monoclinic HfO₂, Nb-H pair (Nb_Hf–Hᵢ), total magnetic moment 1 μB for q = +1 and 0 μB for q = 0, metastable configuration at q = +1; r²SCAN (remark: a lower electronic state was found; the host also self-traps holes; such energies were too low in their lab check); photon energy of vertical emission on hole capture at charge 0, if radiative: 0.18 eV